Relaxed structures from a DFT study of Ti(NMe2)4 adsorbed on bare hexagonal La2O3(0001)

They can include metastable forms and reference structures, such as a clean host or a free molecule. Learned potentials proposed many of the starting structures, and made any amorphous part.

A slab (C8H24La36N4O54Ti), relaxed in r2SCAN+rVV10 with the first 45 atoms held:
127
Lattice="11.7859 0 0 -5.893 10.2069 0 0 0 34" pbc="T T F"
O 1.963 1.134 5
O 5.891 1.134 5
O 9.82 1.134 5
O -0.001 4.536 5
O 3.927 4.536 5
O 7.856 4.536 5
O -1.966 7.938 5
O 1.963 7.938 5
O 5.891 7.938 5
La -0.001 2.267 5.603
La 3.928 2.267 5.603
La 7.856 2.267 5.603
La -1.965 5.67 5.603
La 1.963 5.67 5.603
La 5.892 5.67 5.603
La -3.93 9.072 5.603
La -0.001 9.072 5.603
La 3.928 9.072 5.603
O 3.926 0 7.106
O 7.855 0 7.106
O 11.784 0 7.106
O 1.962 3.402 7.106
O 5.891 3.402 7.106
O 9.819 3.402 7.106
O -0.002 6.805 7.106
O 3.926 6.805 7.106
O 7.855 6.805 7.106
La 1.96 1.131 8.585
La 5.888 1.131 8.585
La 9.817 1.131 8.585
La -0.005 4.533 8.585
La 3.924 4.533 8.585
La 7.853 4.533 8.585
La -1.969 7.936 8.585
La 1.96 7.936 8.585
La 5.888 7.936 8.585
O -0.004 2.265 9.241
O 3.924 2.265 9.241
O 7.853 2.265 9.241
O -1.968 5.668 9.241
O 1.96 5.668 9.241
O 5.889 5.668 9.241
O -3.933 9.07 9.241
O -0.004 9.07 9.241
O 3.924 9.07 9.241
O 1.985 1.139 11.02
O 5.874 1.148 11.031
O 9.815 1.107 11.025
O -0.024 4.549 11.025
O 3.913 4.493 11.028
O 7.895 4.543 11.029
O -1.976 7.917 11.031
O 1.98 7.939 11.041
O 5.861 7.969 11.031
La 0.001 2.264 11.704
La 3.919 2.254 11.701
La 7.863 2.266 11.676
La -1.959 5.673 11.696
La 1.957 5.653 11.677
La 5.889 5.668 11.666
La -3.939 9.081 11.679
La -0.008 9.073 11.663
La 3.917 9.078 11.7
O 7.763 0.05 13.148
O 6.011 3.485 13.137
O 3.944 6.651 13.13
O 7.718 6.866 13.136
O 0.051 0.106 13.212
O -1.9 3.3 13.216
O 1.853 3.389 13.201
O 0.061 6.853 13.155
O -1.957 10.106 13.153
La 5.962 1.097 14.629
La 7.801 4.514 14.639
La 3.933 4.583 14.628
La 1.895 7.891 14.611
La 5.932 7.904 14.627
La -1.972 8.01 14.629
La 2.002 1.14 14.743
La 9.812 1.102 14.718
La -0.044 4.565 14.718
O 4.013 2.27 15.024
O -2.027 5.733 15.034
O 3.884 9.003 14.994
O 7.86 2.268 15.317
O 1.964 5.667 15.293
O 5.886 5.672 15.337
O -3.93 9.065 15.313
O 0.002 9.067 15.337
O -0.008 2.278 15.538
H 2.161 3.838 17.007
H -5.604 9.773 16.987
H 9.309 3.327 17.178
H 4.64 8.92 17.171
H 3.663 2.946 17.27
H -2.508 5.083 17.321
H -0.436 6.344 17.339
N 1.925 1.761 17.395
N -0.576 4.245 17.389
H 2.593 10.146 17.44
N 10.411 0.796 17.452
Ti -0.038 2.292 17.538
C 2.618 3.031 17.598
C 5.25 9.743 17.567
C -2.003 4.178 17.687
H 1.045 5.523 17.835
C -0.042 5.489 17.916
H 3.589 0.648 18.044
C 9.079 0.666 18.02
H 8.545 1.614 17.993
H -3.843 9.999 18.138
C 2.519 0.766 18.275
H 5.522 9.492 18.602
H 2.623 3.343 18.651
H -2.194 4.079 18.766
H -0.33 5.66 18.962
H 9.089 0.305 19.056
H 2.434 1.052 19.334
N -0.039 2.321 19.53
H 0.995 4.161 19.685
H 10.816 0.479 19.97
C 0.577 3.377 20.31
C -0.5 1.32 20.465
H 1.392 2.987 20.942
H -0.149 3.845 20.995
H 0.33 0.926 21.076
H 10.554 1.742 21.173

A slab (C8H24La36N4O54Ti), relaxed in r2SCAN+rVV10 with the first 45 atoms held:
127
Lattice="11.7859 0 0 -5.893 10.2069 0 0 0 34" pbc="T T F"
O 1.963 1.134 5
O 5.891 1.134 5
O 9.82 1.134 5
O -0.001 4.536 5
O 3.927 4.536 5
O 7.856 4.536 5
O -1.966 7.938 5
O 1.963 7.938 5
O 5.891 7.938 5
La -0.001 2.267 5.603
La 3.928 2.267 5.603
La 7.856 2.267 5.603
La -1.965 5.67 5.603
La 1.963 5.67 5.603
La 5.892 5.67 5.603
La -3.93 9.072 5.603
La -0.001 9.072 5.603
La 3.928 9.072 5.603
O 3.926 0 7.106
O 7.855 0 7.106
O 11.784 0 7.106
O 1.962 3.402 7.106
O 5.891 3.402 7.106
O 9.819 3.402 7.106
O -0.002 6.805 7.106
O 3.926 6.805 7.106
O 7.855 6.805 7.106
La 1.96 1.131 8.585
La 5.888 1.131 8.585
La 9.817 1.131 8.585
La -0.005 4.533 8.585
La 3.924 4.533 8.585
La 7.853 4.533 8.585
La -1.969 7.936 8.585
La 1.96 7.936 8.585
La 5.888 7.936 8.585
O -0.004 2.265 9.241
O 3.924 2.265 9.241
O 7.853 2.265 9.241
O -1.968 5.668 9.241
O 1.96 5.668 9.241
O 5.889 5.668 9.241
O -3.933 9.07 9.241
O -0.004 9.07 9.241
O 3.924 9.07 9.241
O 1.984 1.109 11.041
O 9.81 1.11 10.982
O 5.894 1.152 11.02
O 7.891 4.521 11.041
O 1.991 7.941 11.002
O 5.871 7.985 11
O 3.885 4.5 11.069
O -0.029 4.569 11.067
O -1.979 7.921 11.084
La 3.922 2.235 11.698
La -0.007 2.258 11.697
La 7.877 2.254 11.666
La -1.993 5.673 11.735
La 1.945 5.69 11.688
La 5.889 5.686 11.668
La -3.952 9.052 11.709
La 0.022 9.078 11.662
La 3.924 9.082 11.668
O 7.613 6.792 13.031
O 0.149 6.949 13.147
O 7.875 0.026 13.189
O -0.071 0.153 13.238
O 9.894 3.156 13.2
O 5.96 3.447 13.189
O 3.98 6.796 13.171
O -1.831 10.183 13.155
O 1.82 3.338 13.266
La -1.872 8.028 14.547
La 3.922 4.546 14.648
La 7.763 4.501 14.629
La 5.915 1.123 14.669
La 9.78 1.107 14.656
La -0.01 4.586 14.672
O -2.026 5.72 14.661
La 1.964 7.944 14.682
La 5.872 7.886 14.655
La 1.965 1.105 14.778
O -3.885 9.008 15
O 3.953 2.263 15.185
O 1.989 5.674 15.229
O 7.846 2.261 15.32
O 3.922 9.056 15.266
O 5.872 5.652 15.353
O 0.028 9.096 15.355
O -0.044 2.32 15.751
H 5.676 9.998 16.918
H 9.272 3.612 16.979
H -0.595 6.673 17.042
H 3.435 3.278 17.107
H -2.583 5.391 17.075
N -0.637 4.558 17.234
N 1.564 0.873 17.346
H -4.688 8.992 17.276
H 9.255 1.605 17.457
C -2.071 4.492 17.462
C -5.205 9.93 17.537
Ti 0.338 2.664 17.568
H 0.918 5.922 17.578
H 3.276 4.957 17.726
C -0.166 5.858 17.664
H 3.52 1.403 17.933
H -2.672 9.87 17.861
C 3.162 3.885 17.976
C 2.77 0.637 18.121
N 1.822 3.584 18.403
H 9.612 0.221 18.512
C 9.587 1.321 18.46
H -2.318 4.417 18.534
H -5.549 9.832 18.578
H -0.456 6.101 18.699
N -0.921 1.903 18.794
H 3.9 3.665 18.763
H 8.798 1.666 19.144
H 2.58 0.612 19.208
H 1.77 5.306 19.634
C 1.521 4.236 19.661
H 0.458 4.159 19.905
C -0.563 1.634 20.171
H 11.12 0.565 20.405
H 0.472 1.912 20.372
H 2.092 3.789 20.489
H -1.208 2.183 20.874

A slab (C8H24La36N4O54Ti), relaxed in r2SCAN+rVV10 with the first 45 atoms held:
127
Lattice="11.7859 0 0 -5.893 10.2069 0 0 0 34" pbc="T T F"
O 1.963 1.134 5
O 5.891 1.134 5
O 9.82 1.134 5
O -0.001 4.536 5
O 3.927 4.536 5
O 7.856 4.536 5
O -1.966 7.938 5
O 1.963 7.938 5
O 5.891 7.938 5
La -0.001 2.267 5.603
La 3.928 2.267 5.603
La 7.856 2.267 5.603
La -1.965 5.67 5.603
La 1.963 5.67 5.603
La 5.892 5.67 5.603
La -3.93 9.072 5.603
La -0.001 9.072 5.603
La 3.928 9.072 5.603
O 3.926 0 7.106
O 7.855 0 7.106
O 11.784 0 7.106
O 1.962 3.402 7.106
O 5.891 3.402 7.106
O 9.819 3.402 7.106
O -0.002 6.805 7.106
O 3.926 6.805 7.106
O 7.855 6.805 7.106
La 1.96 1.131 8.585
La 5.888 1.131 8.585
La 9.817 1.131 8.585
La -0.005 4.533 8.585
La 3.924 4.533 8.585
La 7.853 4.533 8.585
La -1.969 7.936 8.585
La 1.96 7.936 8.585
La 5.888 7.936 8.585
O -0.004 2.265 9.241
O 3.924 2.265 9.241
O 7.853 2.265 9.241
O -1.968 5.668 9.241
O 1.96 5.668 9.241
O 5.889 5.668 9.241
O -3.933 9.07 9.241
O -0.004 9.07 9.241
O 3.924 9.07 9.241
O 1.966 1.106 11.021
O 5.901 1.148 11.03
O 9.794 1.14 11.024
O 0.015 4.548 11.025
O 3.883 4.541 11.031
O 7.866 4.493 11.028
O -1.99 7.941 11.032
O 1.967 7.918 11.04
O 5.917 7.967 11.028
La -0.002 2.261 11.704
La 3.912 2.265 11.679
La 7.854 2.255 11.696
La -1.965 5.658 11.676
La 1.949 5.67 11.699
La 5.889 5.668 11.666
La -3.926 9.08 11.701
La -0.008 9.072 11.663
La 3.935 9.081 11.678
O 5.768 3.483 13.136
O 7.84 6.654 13.135
O -0.092 6.853 13.15
O 4.064 6.862 13.131
O 4.016 0.038 13.153
O -0.051 0.096 13.203
O 1.893 3.299 13.213
O -1.85 3.389 13.215
O 1.947 10.123 13.156
La 5.823 1.098 14.631
La 3.975 4.513 14.627
La 7.844 4.588 14.638
La -1.902 7.891 14.627
La 5.849 7.906 14.628
La 1.966 8.015 14.614
La 1.973 1.093 14.741
La 9.77 1.151 14.722
La 0.02 4.556 14.716
O 7.767 2.283 15.04
O 2 5.737 14.998
O -3.892 8.992 15.021
O 3.93 2.267 15.313
O -1.968 5.661 15.313
O 5.884 5.669 15.336
O 0.001 9.066 15.338
O 3.926 9.068 15.297
O -0.016 2.266 15.538
H 2.484 3.363 17.001
H 5.608 9.817 17.016
H -2.147 3.877 17.165
H 2.455 5.125 17.181
H 8.101 3.033 17.323
H -4.651 8.96 17.256
H 8.037 0.609 17.379
N 1.399 0.85 17.398
N 9.789 1.773 17.39
N 0.586 4.196 17.449
H 0.358 6.291 17.393
Ti -0.037 2.29 17.538
C 2.042 4.188 17.576
C -5.245 9.819 17.596
C 9.139 3.047 17.682
C 8.984 0.696 17.94
H 3.601 9.942 17.858
H -1.056 5.408 17.977
C 0.033 5.424 17.994
H -2.7 10.165 18.045
H 3.175 1.72 18.126
C 2.561 0.831 18.272
H 2.385 4.08 18.614
H -5.502 9.65 18.65
H 9.136 3.269 18.76
H 8.71 0.87 18.989
H 0.358 5.622 19.023
H 2.276 0.772 19.333
N -0.062 2.285 19.53
H 10.691 0.444 19.687
H 1.011 4.047 19.968
C -0.638 1.207 20.311
C 0.534 3.211 20.466
H 0.124 0.712 20.936
H 10.375 1.581 21.002
H 1.296 2.717 21.092
H -0.219 3.62 21.159
